Task: estimate the r2SCAN molecular dynamics result for the recoil ejection of N from the surface of bare cubic TaN(100) (velocity given to the outermost N atom at 25° from the outward normal, random unshadowed azimuth, N-Ta bonds to the surface: 5, 0.77 nm² cell, T = 0 K) (remark: not checked against measurements; r2SCAN probably overstates the slab's magnetism).
Answer: outward E_kin of N after escape (estimate for 10.02 eV recoil) 0.16 eV, outward E_kin of N after escape (estimate for 10.57 eV recoil) 0.61 eV and outward E_kin of N after escape (estimate for 11.8 eV recoil) 1.69 eV

Q: What does r2SCAN molecular dynamics give for the recoil ejection of N from the surface of surface obtained by adding 14.3 N atoms per nm² to bare Mo(110) (0.84 nm² slab at 0 K, outermost N launched along the outward normal, 2 bonds to substrate Mo) (remark: not checked against measurements)?
A: The outward E_kin of N after escape (estimate for 8.372 eV recoil) is 0.61 eV and the outward E_kin of N after escape (estimate for 9.88 eV recoil) is 2.45 eV.

Task: estimate the r2SCAN molecular dynamics result for the recoil ejection of N from the surface of pristine GaN(10-10) (0.99 nm² slab at 0 K, outermost N launched along the outward normal, 3 bonds to substrate Ga) (remark: not checked against measurements).
Answer: outward E_kin of N after escape (estimate for 8.135 eV recoil) 0.25 eV, outward E_kin of N after escape (estimate for 8.285 eV recoil) 0.50 eV, outward E_kin of N after escape (estimate for 8.806 eV recoil) 1.25 eV and outward E_kin of N after escape (estimate for 9.95 eV recoil) 2.61 eV